First-principles data

Formula  Space group  Functional  Result
rhombohedral elemental antimony  R-3m  r²SCAN+rVV10  ionisation energy of the monolayer 5.07 eV; monolayer electron affinity 3.56 eV; monolayer thickness between outermost atomic centers 1.62 Å; lattice strain on going from bulk to free-standing monolayer -5.9 %; interlayer distance in the bulk crystal 3.78 Å; min. interlayer contact length 3.38 Å
orthorhombic ordered W0.5Mo0.5S2  Cmm2  r²SCAN+rVV10  ionisation energy of the monolayer 6.07 eV; monolayer electron affinity 4.23 eV; monolayer thickness between outermost atomic centers 3.12 Å; interlayer distance in the bulk crystal 6.32 Å; min. interlayer contact length 3.58 Å
monoclinic nickel(II) perrhenate  C2/m  r²SCAN+U+rVV10  ionisation energy of the monolayer 8.77 eV; monolayer electron affinity 5.10 eV; net magnetic moment of the monolayer 2 μB per formula unit; monolayer thickness between outermost atomic centers 6.25 Å; interlayer distance in the bulk crystal 5.66 Å; min. interlayer contact length 2.88 Å
monoclinic Ti2PoSe6  C2/m  r²SCAN+rVV10  ionisation energy of the monolayer 5.85 eV; monolayer electron affinity 5.29 eV; monolayer thickness between outermost atomic centers 3.23 Å; lattice strain on going from bulk to free-standing monolayer 0.0 %; interlayer distance in the bulk crystal 6.25 Å; min. interlayer contact length 3.46 Å
triclinic ordered SnSe1.5S0.5  P-1  r²SCAN+rVV10  ionisation energy of the monolayer 6.44 eV; monolayer electron affinity 5.27 eV; monolayer thickness between outermost atomic centers 3.19 Å; lattice strain on going from bulk to free-standing monolayer -0.2 %; interlayer distance in the bulk crystal 6.29 Å; min. interlayer contact length 3.79 Å